In8Si3GeO4 (space group C2) / PBEsol / ΔH_mix relative to In₂GeO (I4̄2d) and In₂SiO (I4̄2d): 0.447 meV atom⁻¹